Simulation summary

r2SCAN run on Pd3 Sb1 Sr1 [No. 74] finished: average interband contribution to Im(ε) in the 800–2500 nm range = 21
r2SCAN run on As2 C1 N1 Ti4 [No. 164] finished: 450 nm reflectance = 47 %, 550 nm reflectance = 50 %, 633 nm reflectance = 51 %, 650 nm reflectance = 51 %
r²SCAN+rVV10 run on Ba1 Pd1 Te1 [No. 109] finished: in-plane electron effective mass m*ab = 0.34 m_0, me* along c = 0.33 m_0
r2SCAN run on Br1 Cs1 F8 H2 [No. 12] finished: electron effective mass me* along the a direction = 9.0 m_0, effective mass of electrons along the crystallographic b axis = 15 m_0
r²SCAN+U run on Ca2 Ge1 Mn1 O6 [No. 14] finished: ⟨V_Bader⟩(Ca) = 10.8 Å³, ⟨V_Bader⟩(Mn) = 6.6 Å³, ⟨V_Bader⟩(Ge) = 6.0 Å³, ⟨V_Bader⟩(O) = 11.6 Å³
r²SCAN+rVV10 run on C5H11GdO8 [P21/m] finished: effective DOS Nv (T = 300 K) = 6.5e+20 cm⁻³, separation of the two highest valence bands in the VBM spin channel = 0.00 eV, energy distance to the opposite-spin VBM = 0.11 eV
r2SCAN run on Au2 Ga2 In1 [No. 11] finished: nearest-neighbour bond length d(Au–Ga) = 2.58 angstrom, minimum Ga–Ga interatomic distance = 2.59 angstrom, nearest-neighbour bond length d(Au–In) = 2.75 angstrom
r2SCAN run on Al2 In1 Pd3 [No. 123] finished: interband ε2 at 3 eV = 9.6, interband ε2 at 5 eV = 6.6
r²SCAN+rVV10 run on Bi3 Pt2 Sn1 [No. 6] finished: 400–700 nm absorption cross section per volume of a sphere in water in the small-particle limit = 11 μm²/μm³, 700–1350 nm absorption cross section per volume of a sphere in water in the small-particle limit = 4.0 μm²/μm³
r2SCAN run on Li2HfSe3 [C2/m] finished: E_hull = 0.0 meV atom⁻¹, atomization energy per atom = 4.38 eV per atom, ρ = 5.79 g/cc, formation energy with SOC = -1.527 eV per atom
r2SCAN run on TaV5Cr6 [Cmmm] finished: Ta-5d N(EF) per eV per Ta atom = 0.66, V-3d N(EF) per eV per V atom = 0.90, Cr-3d N(EF) per eV per Cr atom = 0.67
r2SCAN run on Co1 Mg2 Y1 [No. 2] finished: slope of ln(magnetic moment) vs. ln(volume) = 1.74, modulus of hydrostatic compression = 48.5 GPa
r2SCAN run on Ca8 Ga1 Pt2 [No. 12] (remark: elastically unstable) finished: single-crystal elastic constant C46 = -3.0 GPa
r2SCAN run on Ce1 Ge1 Pd2 [No. 62] finished: Fermi-level density of states = 0.64 per eV per atom
r2SCAN run on Ni2 Sc2 Zn3 [No. 12] finished: interband ε2 at 0.5 eV = 76, interband ε2 at 0.75 eV = 54, interband ε2 at 1 eV = 42, interband ε2 at 1.25 eV = 28, interband ε2 at 1.5 eV = 20, interband ε2 at 2 eV = 16
r²SCAN+U run on F6 Ir1 Ni1 [No. 148] finished: in-plane electron effective mass m*ab = 24 m_0, me* along c = 12 m_0